With LAK on r²SCAN geometries, we obtain for an O atom (of a hydroxyl; neighbours In at 2.06 Å (which has 4 O), In at 2.30 Å (5 O); H at 0.968 Å; 0.97 Å from the defect) at interstitial H (charge +1; as a hydroxyl; nearest metals In at 2.6 Å, In at 2.6 Å, Zn at 3.7 Å, Zn at 3.7 Å and Zn at 3.8 Å) in InGaZnO4 in a low-density amorphous state at 4.75 g/cm³ (remark: such values missed their lab check; a learned potential made the glass) a ¹⁷O NMR quadrupolar coupling parameter C_Q of 7.48 MHz and a quadrupolar asymmetry parameter ηQ of 0.78.